Simulation summary

When a Pb-on-Si substitution (PbSi) (site 1 of 2) in 4H-SiC (#186) (1-in-36 replacement) is calculated with LAK (remark: doubtful: it includes the strain energy of another functional's geometry), the substitutional energy is 5.46 eV.
We ran PET-OMAD-S (machine-learned potential) on Cd substituting for Ag in Ba4AgIn (P4/mmm) (1 in 4) and found that its substitutional energy is -0.25 eV.
We ran r²SCAN on a Br-on-Si substitution (BrSi) in C40 CrSi2 (#180) (1-in-18 replacement) (remark: doubtful) and found that its substitutional energy is 5.94 eV.
We ran HSE06 on a Te-on-I substitution (TeI) in AgHgSI (#19) (1-in-8 replacement) and found that its substitutional energy is 2.02 eV.
We ran PBEsol on a Na-on-La substitution (NaLa) in double perovskite MgLa2GeO6 (1-in-8 replacement) and found that its substitutional energy is 8.32 eV.
When a Sr-on-K substitution (SrK) in KHS (#160) (1-in-12 replacement) is calculated with MS0 (remark: doubtful: it includes the strain energy of another functional's geometry), the substitutional energy is 0.87 eV.
When a Cd-on-In substitution (CdIn) (site 2 of 4) in ordered BaIn2.5Ga1.5 (#21) (1-in-15 replacement) is calculated with PET-MAD-S 1.6 (machine-learned potential), the substitutional energy is 0.06 eV.
We ran HSE06 on Cd substituting for Al (next to 5 Al, 4 Co and 1 Sc) in ScCo4Al8 (Immm) (1 in 16) and found that its substitutional energy is 1.40 eV.